Simulation summary

1. KAgSe (P-6m2, No. 187), element: K: PBEsol, harmonic one-dimensional root mean square displacement of potassium atoms at 298 K (PBEsol) 0.152 Å